tetragonal CaZnAl3 (space group I4mm), (100) surface plane by r2SCAN → work function 4.0 eV